First-principles data

CsNaGeF6 (P63mc)
functional: r2SCANh
calculated smallest valence-to-conduction band separation at the same k-point: 8.32 eV
calculated density: 3.60 g cm⁻³
energy relative to competing phases: 40 meV per atom

Ba2 O10 Rb1 Ta3 (Amm2)
functional: DFT-r2SCAN
calculated smallest valence-to-conduction band separation at the same k-point: 2.89 eV

Ba4MnOS4 (P4/nmm)
functional: DFT-r2SCAN
calculated smallest valence-to-conduction band separation at the same k-point: 1.39 eV

Br3 Li2 Rb1 (Cmc21)
functional: DFT-r2SCAN
calculated smallest valence-to-conduction band separation at the same k-point: 5.06 eV

scheelite-type RbReO4
functional: DFT-HSE06
calculated smallest valence-to-conduction band separation at the same k-point: 5.78 eV

Ba1 Ga2 S6 Sn1 (P1)
functional: DFT-HSE06
calculated smallest valence-to-conduction band separation at the same k-point: 3.35 eV

CsZnGaAs2 (I-4m2)
functional: DFT-HSE06
calculated smallest valence-to-conduction band separation at the same k-point: 0.15 eV

I1 Lu1 O1 (R-3m)
functional: r2SCANh
calculated smallest valence-to-conduction band separation at the same k-point: 3.09 eV
calculated band gap with SOC: 2.67 eV
calculated density: 7.62 g cm⁻³
energy relative to competing phases: 77 meV per atom

As1 H6 Li1 O6 (P1)
functional: r2SCAN+rVV10
calculated smallest valence-to-conduction band separation at the same k-point: 5.29 eV

O13 Sb4 Sr3 (R3m)
functional: DFT-r2SCAN
calculated smallest valence-to-conduction band separation at the same k-point: 1.00 eV

YCuOSe (P4/nmm)
functional: DFT-r2SCAN
calculated smallest valence-to-conduction band separation at the same k-point: 1.77 eV
observed: optical gap = 2.58 eV (tetragonal, powder, direct, diffuse reflection)

Lu1 O8 Rb1 W2 (C2/c)
functional: DFT-HSE06
calculated smallest valence-to-conduction band separation at the same k-point: 5.16 eV
calculated band gap with SOC: 5.08 eV
calculated density: 7.92 g cm⁻³

LaMgAuSb2 (P3m1)
functional: DFT-HSE06
calculated smallest valence-to-conduction band separation at the same k-point: 0.96 eV

Na3AuSe2 (R-3c)
functional: DFT-HSE06
calculated smallest valence-to-conduction band separation at the same k-point: 3.61 eV

ordered CsIn0.5Al0.5H3 (C2/m)
functional: DFT-HSE06
calculated smallest valence-to-conduction band separation at the same k-point: 1.48 eV

Ag9 F42 Lu11 (P-6)
functional: DFT-HSE06
calculated smallest valence-to-conduction band separation at the same k-point: 4.70 eV